Simulation summary

At the HSE06+D3 level, Cd<sub>4</sub>ZnTe<sub>5</sub> (space group R3m) shows a total magnetic moment per atom of 0.0 μB per atom.

At the DFT (r2SCAN) level, Cu2ZnSnTe3Se (space group P1) shows a cell volume per atom of 27 Å³/atom.

According to DFT (r2SCAN), the (10-10) surface of Mg7Tl2 (space group P-31m) has a surface energy γ of 0.6 J m⁻².

According to Meep, on r2SCAN+U with the gap of HSE06, Fe3Si2O8 (space group P21/c) has a wire-grid polarizer extinction ratio at 365 nm of 2.6 dB and a transmittance of the wire-grid polariser at a wavelength of 365 nm of 87 %.

According to DFT (r2SCAN), La<sub>3</sub>BiO<sub>6</sub>(12-32) surface (space group R-3) has a surface energy γ of 0.7 J m⁻².

At the hybrid DFT (HSE06) level, ScAl<sub>3</sub>N<sub>4</sub> (space group Pmn2<sub>1</sub>) shows a calculated band gap of 5.1 eV.

At the r2SCAN, harmonic level, Zr<sub>4</sub>In<sub>5</sub> (space group I4/mmm) shows a lowest optical phonon frequency ω<sub>opt</sub>(Γ) in r2SCAN (< 0 if imaginary) of 65 cm⁻¹, a frequency of the top phonon branch at Γ at the r2SCAN level, ignoring LO-TO splitting of 182 cm⁻¹, a r2SCAN frequency of the softest cell-doubling mode (imaginary shown as negative) of -32 cm⁻¹, a r2SCAN imaginary soft-mode frequency (most negative value, 0 if none) of -32 cm⁻¹ and a maximum phonon frequency (r2SCAN) of 203 cm⁻¹.

According to MPB, on r2SCAN with the gap of HSE06, Ba2Cu2S3 (space group C2/m) has a minimum center-to-center spacing of two waveguides at a wavelength of 1550 nm of 1677 nm.

According to AMSET in r2SCAN with spin-orbit coupling, BaCdPF (space group P4/nmm) (temperature: 300, carriers: electrons, doping: 19) has an electron mobility at 300 K (AMSET) of 66 cm² V⁻¹ s⁻¹, an n-type Seebeck coefficient S (10¹⁹ cm⁻³, 300 K, AMSET) of -168 μV/K and a (S²σ)_max (n-type, T = 300 K, AMSET) of 5.2 μW/(cm K²).

At the DFT (r2SCAN) level, ReNi (space group P4/mmm) (remark: the magnetic order is undecided) shows a total magnetic moment per atom of 0.1 μB per atom.

According to r2SCAN+rVV10, Cu<sub>6</sub>Zn<sub>3</sub>As<sub>4</sub>S<sub>12</sub> (space group P1) has a total magnetic moment per atom of 0.0 μB per atom.

At the DFT (r2SCAN) level, B2 RhBe(210) surface shows a surface energy γ of 2.5 J m⁻².

According to hybrid DFT (HSE06), AgCd<sub>2</sub>AlSe<sub>4</sub> (space group Pmn2<sub>1</sub>) has a calculated band gap of 1.9 eV.

At the DFT (r2SCAN) level, YTaB4 (space group P6/mmm) shows a modulus of rigidity (G) of 226 GPa and a tensile modulus of 512 GPa.

According to strained cells' stresses (r2SCAN), Al<sub>8</sub>SbAs<sub>7</sub> (space group F-43m) has a longitudinal elastic modulus (AMSET input) of 129 GPa.

According to DFT (r2SCAN), YScSiO<sub>5</sub> (space group C2/c) (temperature: 300) has a max. principal κ<sub>L</sub> (300 K, BTE, r2SCAN) of 4.48 W/m-K, an isotopically pure average lattice thermal conductivity at 300 K (r2SCAN, BTE) of 4.33 W/m-K, a fractional four-phonon contribution to the inverse lifetime of heat-carrying phonons at 300 K from Boltzmann transport theory at the r2SCAN level of 6.3 %, a phonon mean free path at 50% cumulative lattice thermal conductivity at 300 K (BTE, r2SCAN) of 36.2 nm, a phononic thermal conductivity κ<sub>ph</sub> parallel to the crystallographic a axis at 300 K from the BTE at the r2SCAN level of 4.47 W/m-K and a component of the lattice thermal conductivity tensor along b at 300 K (DFT-r2SCAN, BTE) of 4.36 W/m-K.